## Pb3Sn2S5 (C2/m)
SCAN results
formation energy from the elements: -0.53 eV/atom

## Mo3S4Se2, 2D form
PBE results
remark: doubtful: it includes the strain energy of another functional's geometry
formation energy from the elements: -0.82 eV/atom

## HfZrSe2Te2 (P2/m)
rev-vdW-DF2 results
formation energy from the elements: -1.09 eV/atom

## AlAs2Ga2Sb (P3m1)
PBE results
formation energy from the elements: -0.31 eV/atom

## Cl4CuSb (C2/m)
r2SCAN+D3(BJ)-ATM results
formation energy from the elements: -0.78 eV/atom

## Co4Mn4Si3Sn (Pm)
PBE results
formation energy from the elements: -0.27 eV/atom

## BaSrHf2O6 (P4/mmm)
PBE results
formation energy from the elements: -3.38 eV/atom

## MoWO5 (I4mm)
PBE results
formation energy from the elements: -1.87 eV/atom

## CaGe2 (Cmmm)
MACE-MPA-0 (machine-learned potential) results
remark: doubtful: it relaxed to a cell whose proportions differ from the given one's by over 8%
formation energy from the elements: -0.39 eV/atom

## GeTe4Y2 (I-4m2)
PBE results
formation energy from the elements: -0.96 eV/atom

## C7Si3 (R3m)
SevenNet-l3i5 (machine-learned potential) results
formation energy from the elements: 0.45 eV/atom

## CoCuTi2 (P21/m)
r2SCAN results
formation energy from the elements: -0.08 eV/atom

## NbW3S7Se (Pm)
vdW-DF2 results
remark: doubtful: it includes the strain energy of another functional's geometry
formation energy from the elements: -0.80 eV/atom

## Mo4SSe4Te3 (P3m1)
PBEsol results
remark: doubtful: it includes the strain energy of another functional's geometry
formation energy from the elements: -0.56 eV/atom

## Cs6NiCdO2 (P-6m2)
r2SCAN results
remark: doubtful: it includes the strain energy of another functional's geometry
formation energy from the elements: -0.44 eV/atom

## Ga2In3N6Sb (P3m1)
PET-OMAD-S (machine-learned potential) results
formation energy from the elements: 0.02 eV/atom